Computed values

## Co₂PtNi₄ intermetallic (space group Imm2), (100) slab, 6.3 Å thick film
BEEF-vdW results
calculated electronic band gap: 0.0 eV

## yttrium nickel arsenide Y₅Ni₂As (space group Fmmm), neutral point defect Yᵢ, supercell of 32 atoms
optPBE-vdW results
electronic density of states near the Fermi level (within about 0.4 eV): 0.894 states/eV per atom

## AlGa₆PAs₆ (space group R3m), neutral point defect v_Ga (site 3 of 6), supercell of 42 atoms
r²SCAN results
calculated maximum gap around the Fermi energy: 0.679 eV
calculated electronic gap between occupied and empty levels: 0.000 eV

## strontium hafnium carbide SrHf₇C₈ (space group P4/mmm), two solute atoms far from each other
GGA-PBEsol results
electronic density of states near the Fermi level (within about 0.4 eV): 0.278 states/eV per atom

## GaZn₂PN₄ (space group I4̄), (100) slab, 8.9 Å thick film
vdW-DF2 results
CBM depth below vacuum: 6.0 eV

## RhClI₂, point defect Te_I in a sheet, site fraction 1/16
HSE12s results
calculated maximum gap around the Fermi energy: 1.691 eV
calculated electronic gap between occupied and empty levels: 1.691 eV
M_tot per cell: 1 μB
largest local spin magnetic moment μ_spin: 0.641 μB

## magnesium tantalum oxide Mg₃Ta₆O₁₁ (space group P3̄m1), point defect P_O (next to 4 Ta), site fraction 1/22
r²SCAN results
substitution energy E_sub: 6.6 eV

## thallium manganese aluminum fluoride TlMnAlF₆ (space group P312)
r2SCAN+rVV10 results
largest local spin magnetic moment μ_spin: 4.443 μB

## AgCuAu2Sn2 (space group Cmme)
GGA-PBEsol results
bulk modulus B: 103 GPa

## Sc₂CuGa₂ intermetallic (space group C2/m), (010) slab, 6.2 Å thick film
GGA-PBEsol results
workfunction: 4.1 eV

## Rh₅Zn intermetallic, (101)-oriented film, ~10 Å slab cut parallel to {331} of the cubic parent structure, with Ir occupying the outermost Rh sites
HSE12s results
electronic density of states near the Fermi level (within about 0.2 eV): 0.798 states/eV per atom

## TiIrAl₂ intermetallic (space group I4̄m2)
PET-OMAD-S (machine-learned potential) results
remark: doubtful: it relaxed to a cell whose proportions differ from the given one's by over 8%
volume per atom: 15 Å³/atom

## 9R-RuBaO₃, point defect Se_Ru (site 1 of 2), site fraction 1/6
HISS results
electronic density of states near the Fermi level (within about 0.4 eV): 0.004 states/eV per atom

## CuFe2S3 (space group Pnma)
PBEsol+DMFT results
largest screened d-shell local moment in the paramagnetic phase: 0.527 μB
largest equal-time local magnetic moment of any d shell: 1.872 μB

## hexagonal TiZnO₃
r²SCAN results
volume per atom: 10 Å³/atom

## SnTe2 (space group P-3m1), (10-10) surface, 11.1 Å film
rev-vdW-DF2 results
electronic density of states near the Fermi level (within about 0.2 eV): 0.844 states/eV per atom

## H₄CuBO₄Cl (space group P4/n)
PBEsol+SOC results
largest local spin magnetic moment μ_spin: 0.659 μB
maximum absolute site-resolved orbital moment m_orb: 0.120 μB

## UMn4P2 (space group P42/mnm), (001) surface, 7.1 Å film
PBEsol+SOC results
remark: doubtful
workfunction: 4.0 eV

## Nb2Ru2Au (space group P4/mbm), neutral Au vacancy, 30-atom cell
GGA-PBEsol results
electronic density of states near the Fermi level (within about 0.4 eV): 0.697 states/eV per atom

## Cd3InGaO6 (space group R3m)
HSE results
formation energy from the elements: -1.3 eV atom⁻¹

## Zr4V2C3N3 (space group P3m1), Co substituting for V (next to 6 N), 1 in 6
r²SCAN results
substitution energy E_sub: 2.4 eV

## titanium indium oxide Ti₆In₂O (space group Fm3̄m), (111) slab, 14.3 Å thick film
r²SCAN results
E_surf: 2.1 J/m²

## In2Ga3PAs4 (space group Imm2)
PET-OMat-S+D3(BJ) (machine-learned potential) results
θ_D from elastic constants: 280.4 K

## InBi₃Sb₂Te₉ (space group Cm)
HSE06+D3(BJ) results
calculated electronic band gap: 0.5 eV